First-principles data

## ordered AlAs₀.₄P₀.₆ (space group R3m, #160)
DFT (r2SCAN) results
hole effective mass (harmonic mean over directions): 0.377 m_e

## GaAlS₂Se (space group Cm, #8)
DFT (PBEsol) results
hole effective mass (harmonic mean over directions): 0.965 m_e
arithmetic mean of the Voigt and Reuss shear moduli: 21.76 GPa
isotropic Young's modulus in the Voigt–Reuss–Hill (VRH) scheme: 53.51 GPa
Poisson's ratio (Voigt–Reuss–Hill average): 0.230
longitudinal sound velocity vl (polycrystalline): 4.177 km/s

## Al₅As₃Se₃ (space group Pmm2, #25)
HLE16 results
remark: doubtful
hole effective mass (harmonic mean over directions): 1.500 m_e

## BaAg₂SiS₃Se (space group P1, #1)
DFT (PBEsol) results
hole effective mass (harmonic mean over directions): 0.377 m_e
arithmetic mean of the Voigt and Reuss shear moduli: 17.87 GPa
isotropic Young's modulus in the Voigt–Reuss–Hill (VRH) scheme: 47.43 GPa
Poisson's ratio (Voigt–Reuss–Hill average): 0.327
longitudinal sound velocity vl (polycrystalline): 3.717 km/s

## BiAsSe₃ (space group R3m, #160)
r2SCAN+rVV10 results
hole effective mass (harmonic mean over directions): 0.733 m_e

## CuCdGaS₃ (space group Cm, #8)
DFT (r2SCAN) results
remark: doubtful
hole effective mass (harmonic mean over directions): 0.397 m_e

## RbAuH₃ (space group I4/mmm, #139)
DFT (r2SCAN) results
hole effective mass (harmonic mean over directions): 0.416 m_e
largest normal-mode wavenumber at the simulation cell's Brillouin-zone center: 1979 cm^-1

## MgZnCd₂Te₄ (space group Amm2, #38)
DFT (r2SCAN) results
hole effective mass (harmonic mean over directions): 0.276 m_e
largest normal-mode wavenumber at the simulation cell's Brillouin-zone center: 256.7 cm^-1
mixing enthalpy with respect to Amm2 MgZn₃Te₄ and Amm2 MgCd₃Te₄: 6.190 meV atom⁻¹

## CdN6 (space group C2)
MGGAC results
hole effective mass (harmonic mean over directions): 2.274 m_e

## Al₂AsSbO₈ (space group Cmmm, #65)
DFT (PBEsol) results
hole effective mass (harmonic mean over directions): 1.285 m_e
arithmetic mean of the Voigt and Reuss shear moduli: 134.1 GPa
isotropic Young's modulus in the Voigt–Reuss–Hill (VRH) scheme: 334.2 GPa
Poisson's ratio (Voigt–Reuss–Hill average): 0.246
longitudinal sound velocity vl (polycrystalline): 8.570 km/s

## KRbCa₂AsSb (space group P4mm, #99)
DFT (PBEsol) results
remark: doubtful
hole effective mass (harmonic mean over directions): 1.235 m_e

## AcScTeO₆ (space group P312, #149)
revTPSS results
remark: doubtful
hole effective mass (harmonic mean over directions): 1.836 m_e

## Pb₄CdSTe₄ (space group R3̄m, #166)
DFT (r2SCAN) results
hole effective mass (harmonic mean over directions): 0.262 m_e

## NaSnAs (space group P6₃mc, #186)
TM results
remark: doubtful: the gap is so narrow that the bands may be inverted
hole effective mass (harmonic mean over directions): 0.326 m_e

## Li₂MgGeS₂Se₂ (space group C2, #5)
DFT (PBEsol) results
remark: doubtful
hole effective mass (harmonic mean over directions): 0.720 m_e

## ZnV2O6 (space group Amm2)
DFT (r2SCAN) results
remark: doubtful
hole effective mass (harmonic mean over directions): 1.726 m_e